Calculated properties

## SrAg2S2 (space group C2/c)
PBEsol results
remark: doubtful: it relaxed to a cell whose proportions differ from the given one's by over 8%; without LO-TO splitting
highest optical phonon frequency at Γ: 289 cm^-1